Calculated properties

DFT (PBEsol) run on rhombohedral intermetallic Ba2SrZn2Ga2 [R-3m, no. 166], (11-20) surface, film 11.2 angstroms in thickness finished: N(E) within ~0.2 eV of EF = 0.844 states/eV per atom
DFT-LDA run on tetragonal intermetallic PtPd2Al [I4/mcm, no. 140], (101) surface, film 6.7 angstroms in thickness finished: N(E) within ~0.2 eV of EF = 0.630 states/eV per atom
hybrid DFT (HSE06) run on tetragonal BaAu2SnSb (barium gold tin antimonide) [I-4m2, no. 119] finished: N(E) within ~0.2 eV of EF = 0.300 states/eV per atom
DFT (PBEsol) run on Mo2AlC [R3m] finished: N(E) within ~0.2 eV of EF = 0.532 states/eV per atom, average Fermi velocity = 4.384 10⁵ m/s, VRH shear modulus G = 126.0 GPa, polycrystalline Young's modulus (Hill) = 314.0 GPa, elastic tensor component C11 = 357.0 GPa, elastic tensor component C12 = 96.49 GPa
DFT (r2SCAN) run on hexagonal Ca2Pd3Sb (calcium palladium antimonide) [P63/mmc, no. 194], (10-10) surface, film 9.7 angstroms in thickness (remark: doubtful) finished: N(E) within ~0.2 eV of EF = 0.487 states/eV per atom
DFT (r2SCAN) run on IrPdSi2 [P21/m], (001) surface, 12.1 Å film finished: N(E) within ~0.2 eV of EF = 0.302 states/eV per atom
DFT (r2SCAN) run on VAu8 [I4/mmm], (110) surface, 12.3 Å film (remark: not the ground state; doubtful) finished: N(E) within ~0.2 eV of EF = 0.529 states/eV per atom, spin polarization near the Fermi level = 39.92 %
DFT (r2SCAN) run on Mg5In [R32], (10-10) surface, 9.5 Å film finished: N(E) within ~0.2 eV of EF = 0.433 states/eV per atom
DFT (r2SCAN) run on tetragonal intermetallic BaIr2Sn2 [P4/nmm, no. 129], (100) surface, film 4.5 angstroms in thickness finished: N(E) within ~0.2 eV of EF = 0.529 states/eV per atom
DFT (PBEsol) run on GdCo2B2 (gadolinium cobalt boride), film, in (101) orientation,, ≈10 Å thick, Co → Fe substitution at the outermost Co sites finished: N(E) within ~0.2 eV of EF = 0.551 states/eV per atom, spin polarization near the Fermi level = 7.91 %, maximum atom-resolved spin moment = 6.989 μB
hybrid DFT (HSE06) run on tetragonal intermetallic Y5Pd4Ga [P4/mmm, no. 123], (110) surface, film 4.9 angstroms in thickness finished: N(E) within ~0.2 eV of EF = 0.564 states/eV per atom
DFT (r2SCAN) run on tetragonal TaNb2As (tantalum niobium arsenide) [I-4, no. 82], (110) surface, film 14.5 angstroms in thickness finished: N(E) within ~0.2 eV of EF = 0.731 states/eV per atom
hybrid DFT (HSE06) run on Fe2Pd6Cu [Fmmm], (100) surface, 3.9 Å film finished: N(E) within ~0.2 eV of EF = 0.357 states/eV per atom, spin polarization near the Fermi level = -14.50 %, maximum atom-resolved spin moment = 3.720 μB
MS-B86bl run on USiSe [I4/mmm] finished: N(E) within ~0.2 eV of EF = 1.537 states/eV per atom, spin polarization near the Fermi level = 67.95 %, maximum atom-resolved spin moment = 1.631 μB
HSE03 run on TiIrCoAl [P4mm], (110) surface, 8.5 Å film finished: N(E) within ~0.2 eV of EF = 0.277 states/eV per atom
DFT (r2SCAN) run on cubic RhGaSb (rhodium gallium antimonide) [F-43m, no. 216] finished: N(E) within ~0.2 eV of EF = 0.381 states/eV per atom, average Fermi velocity = 7.979 10⁵ m/s
DFT-LDA run on Ti2AgCu3 [P3m1] finished: N(E) within ~0.2 eV of EF = 0.828 states/eV per atom
HISS run on monoclinic Rb3As2 (rubidium arsenide) [C2/c, no. 15] finished: N(E) within ~0.2 eV of EF = 0.973 states/eV per atom
DFT (r2SCAN) run on intermetallic SrCaPtAu, film, in (110) orientation,, ≈8 Å thick, Au → Ag substitution at the outermost Au sites finished: N(E) within ~0.2 eV of EF = 0.435 states/eV per atom
TM run on SrRhBi [P21/m], (010) surface, 11.3 Å film finished: N(E) within ~0.2 eV of EF = 0.649 states/eV per atom
r2SCAN-L run on BaPd2P4 [I4/mmm], (100) surface, 10.2 Å film finished: N(E) within ~0.2 eV of EF = 0.187 states/eV per atom
MS-PBEl run on FePt4 [R-3m], (10-11) surface, 9.4 Å film finished: N(E) within ~0.2 eV of EF = 1.159 states/eV per atom, spin polarization near the Fermi level = -6.46 %, maximum atom-resolved spin moment = 3.302 μB
r2SCAN+rVV10+SOC run on monoclinic intermetallic YPd2Au8 [C2/m, no. 12], (100) surface, film 7.2 angstroms in thickness (remark: doubtful) finished: N(E) within ~0.2 eV of EF = 0.403 states/eV per atom
DFT (r2SCAN) run on Sr3Co2O4Cl2, (101) film, about 8 Å thick, with Fe for the outermost Co finished: N(E) within ~0.2 eV of EF = 0.078 states/eV per atom, spin polarization near the Fermi level = -22.53 %, maximum atom-resolved spin moment = 3.484 μB